Calculated properties

crystal  symmetry  theory  remark  result
R-3c Ni3C(01-12) on P41212 TeO2(101)  -  r2SCAN+rVV10  this method failed a lab check: work of separation  work per unit area to separate the interface into two free surfaces 1.70 J/m²
Ir(111) (Fm-3m) on top of La<sub>2</sub>O<sub>3</sub>(0001) (P-3m1), coincidence cell 2  -  r2SCAN+rVV10  this method failed a lab check: work of separation  work per unit area to separate the interface into two free surfaces 1.33 J/m²
Ba2CaO3  P-3m1  DFT-r2SCAN  -  net magnetization 0.0 μB/atom
SnS2 on GeBi2Te4  -  r2SCAN+rVV10  -  binding energy between the layers 13.5 meV/Å^2; d<sub>interlayer</sub> 3.48 Å; interface dipole (ID) 0.186 eV